PBEsol run on Sc2Mn2Ga2C (010) surface (#12), 8.2 Å thick film finished: net magnetization = 0.32 μB/atom
AM05 run on rhombohedral Ni3C, silicon-on-carbon substitution (SiC), 1 in every 8 substituted finished: average DOS within approximately ±0.4 eV of the Fermi level = 0.633 states/eV per atom
r²SCAN run on Y2ScIn2 (#127) finished: volume = 27.4 Å^3/atom
r²SCAN run on Ti2Ir2Sn (#127), neutral iridium vacancy (VIr), periodic cell with 30 atoms finished: average displacement of first-nearest-neighbor atoms away from the defect site = -0.046 angstrom, displacement d_max of the most displaced host atom = 0.167 angstrom
PBEsol run on IrNi5Zn4 (101) surface (#123), 5.2 Å thick film (remark: doubtful: the cells may differ in a second way, such as a distortion that only some of them made, so their differences needn't come from the stated change) finished: vacuum work function = 4.61 eV
PET-OMat-S (machine-learned potential) run on Y2CuAgSe4 (#6) finished: polycrystalline transverse sound velocity = 1.989 km s⁻¹, Debye temperature derived from elastic moduli = 226.6 K
r²SCAN+D3(BJ)-ATM run on CdSe (Fm-3m), Ag substituting for Cd, 1 in 16 finished: energy of substitution = 1.52 eV
HSE03 run on Zr2Mo3Si4 (#14) finished: average DOS within approximately ±0.4 eV of the Fermi level = 0.489 states/eV per atom
vdW-DF2 run on MnAuZn2 (I-4m2), (100) surface, 8.0 Å film finished: net magnetization = 0.97 μB/atom
PBEsol run on Ta6RhPt5 (001) surface (#71), 5.9 Å thick film finished: vacuum work function = 4.63 eV
AM05 run on Ti4TaRu5 (110) surface (#123), 4.3 Å thick film (remark: doubtful) finished: average DOS within approximately ±0.2 eV of the Fermi level = 0.624 states/eV per atom
r²SCAN run on GaBPSb (P3m1), Sn substituting for P, 1 in 9 finished: calculated largest eigenvalue gap in the neighborhood of the Fermi level = 0.486 eV, calculated energy gap between occupied and unoccupied states = 0.000 eV
PBEsol+D3(BJ) run on Ca3Mg6SbP2As3 (#157) (remark: doubtful: it includes the strain energy of another functional's geometry) finished: ΔH_f = -0.91 eV atom⁻¹
GAM run on TiTaZnC (11-20) surface (#160), 4.6 Å thick film finished: vacuum work function = 3.54 eV
r²SCAN run on SrMoNiP2 (#119), neutral phosphorus vacancy (VP), vs. pure elements, 25 atoms/cell finished: formation energy = 3.92 eV
LDA run on BaCuSn (P4/nmm), (100) surface, 9.4 Å film (remark: doubtful) finished: average DOS within approximately ±0.2 eV of the Fermi level = 0.688 states/eV per atom
r²SCAN run on La3FeGa3Ge2 (#189) finished: volume = 22.0 Å^3/atom
SOGGA11 run on Zn8SSe7 (P3m1) finished: calculated largest eigenvalue gap in the neighborhood of the Fermi level = 1.979 eV, calculated energy gap between occupied and unoccupied states = 1.979 eV
HSE06 run on LaBiTe (#62), neutral antisite bismuth on the tellurium sublattice (BiTe), periodic cell with 24 atoms finished: calculated largest eigenvalue gap in the neighborhood of the Fermi level = 0.254 eV, calculated energy gap between occupied and unoccupied states = 0.000 eV
PBEsol run on Ti9Al3C2N (#164) finished: average DOS within approximately ±0.4 eV of the Fermi level = 0.778 states/eV per atom, E_mix (ref. Ti3AlN and Ti3AlC, both Pm-3m) = -1.161 meV per atom
rVV10 run on H2P2ZrO6 (#147), 2D sheet, 2L finished: ionisation energy = 6.85 eV
HSEsol run on ordered GeSe0.25Te0.75 (110) surface (#13), 10.4 Å thick film (remark: doubtful: the cells may differ in a second way, such as a distortion that only some of them made, so their differences needn't come from the stated change) finished: electron affinity = 3.56 eV
r²SCAN run on YPd2Sn (110) surface (#225), 4.7 Å thick film finished: vacuum work function = 3.27 eV
PBEsol run on HfFe4Ge6 (#121) finished: polycrystalline shear modulus in the Voigt-Reuss-Hill approximation = 100.7 GPa, Hill-averaged Young's modulus = 252.1 GPa, elastic stiffness coefficient c11 = 323.0 GPa, elastic stiffness coefficient c12 = 74.56 GPa, elastic stiffness coefficient c13 = 107.0 GPa
PBEsol run on RbNaPb2As2 (11-20) surface (#156), 8.5 Å thick film finished: surface energy per unit area = 0.40 J m⁻²
HSE06 run on SrFe2In3 (Cmcm) (remark: not the ground state) finished: average DOS within approximately ±0.4 eV of the Fermi level = 0.354 states/eV per atom, spin polarization near the Fermi level = -31.42 %, largest single-site spin moment (m_max) = 3.050 μB
rVV10 run on MnSn2O2Cl2 (#12), 2D sheet, 1-layer slab (remark: not the ground state) finished: net magnetization = 0.71 μB/atom
PET-OMat-S (machine-learned potential) run on Mo3W5N8 (C2/m) finished: incompressibility = 378 GPa
r²SCAN run on La10N2O4Se7S (#8) finished: average distance from S to its 3 nearest neighbors = 2.884 angstrom, average distance from Se to its 3 nearest neighbors = 3.076 angstrom
PET-OMat-S (machine-learned potential) run on Mn4VFeGe2N2 (#97) finished: volume = 11.1 Å^3/atom
r²SCAN run on monoclinic BaBiO3 (#12), titanium-on-bismuth substitution (TiBi) (site 2 of 2), 1 in every 6 substituted finished: a-axis length = 10.54 angstrom, b = 6.081 angstrom, unit cell dimension c = 6.108 angstrom, average of the 6 shortest interatomic distances from the doping site = 2.015 angstrom, volume change per atom = -3.468 %
PBEsol run on BaOsFeO6 (11-20) surface (#149), 7.6 Å thick film finished: largest single-site spin moment (m_max) = 3.684 μB